First-principles data

PbHgCdF6 [P-31c]
functional: r²SCAN
conduction-band effective mass: 0.81 m₀